First-principles data

With rev-vdW-DF2, we obtain for CH3NHCH on Ni-terminated δ-Ni2Si(100), indexed with b < a < c a shortest C–Si bond length between adsorbate and surface of 1.88 Å, a shortest C–Ni bond length between adsorbate and surface of 1.99 Å, a shortest N–Ni bond length between adsorbate and surface of 2.03 Å, an intra-adsorbate C–H bond length of 1.10 Å, a largest C-N bond length inside the adsorbate of 1.47 Å and an intra-adsorbate N–H bond length of 1.03 Å.

With DFT (r2SCAN), we obtain for self-trapped holes (a peroxide at charge +2) in amorphous In-Zn oxide (In:Zn = 1:2) (on atoms within a few Å of an O site at the top of the valence band, originally bonded to Zn at 1.91 Å, Zn at 2.00 Å, In at 2.11 Å, Zn at 2.40 Å) (remark: a learned potential made the glass; not checked against measurements, and a related check on crystals missed; a single hole may be bound too weakly; one site in one model; the holes would rather be in the valence band) an effective Hubbard correlation energy U of the defect of 0.10 eV.